Simulation summary

Crystal  Symmetry  Theory  Remark  E_f [eV atom⁻¹]
Mg3HgO4  P4/mmm  DFT (LDA)  doubtful: it includes the strain energy of another functional's geometry  -2.24
GaSnO2  R-3m  DFT (PBEsol)  -  -1.48
MoTaNbC3  P4mm  DFT (PBEsol)  -  -0.41
HgGa2PbCl4  C2/m  DFT (PBEsol)  -  -0.75